compound & space group & system & method & mean distance from Hf to its 4 nearest neighbours [Å] \\
\hline
HfZrO4 & Pmmn, orthorhombic & 2/2 superlattice & r2SCAN & 2.063 \\
Y2Hf3TiIr4 & C222, orthorhombic & - & r2SCAN & 2.651 \\